{"compound": "Hg2CdZnS4", "space_group": "I-42m", "system": "holes", "method": "r2SCAN + spin-orbit coupling", "remark": "The undoped crystal's own electrons and holes change the coefficient by 10 μV/K or more up to 10¹⁸ per cm³ at 900 K, and the second set's often at heavier doping and lower temperature too. Those values hang on the gap, and on giving electrons and holes the same relaxation time. r2SCAN usually makes a gap too narrow. HSE06 gives these bands a gap of 1.38 eV", "Seebeck coefficient at 600 K (doping 1e+18 per cm³) [μV/K]": 662, "Seebeck coefficient at 600 K (doping 1e+19 per cm³) [μV/K]": 467, "Seebeck coefficient at 600 K (doping 1e+20 per cm³) [μV/K]": 276, "Seebeck coefficient at 600 K (doping 1e+21 per cm³) [μV/K]": 117}